We ran MS2 on ZrSnGe2Si4O16 (Cm) (remark: doubtful: it includes the strain energy of another functional's geometry) and found that its energy of mixing ΔE_mix (reference states: SnGeSi2O8 and ZrGeSi2O8, both in space group Pm) is 4.369 meV/atom.